Mg5Ni3O8 (#166), neutral Mg monovacancy (site 2 of 3), 32-atom simulation cell by TASK => total magnetic moment per cell 14 Bohr magnetons, maximum local spin moment 1.774 Bohr magnetons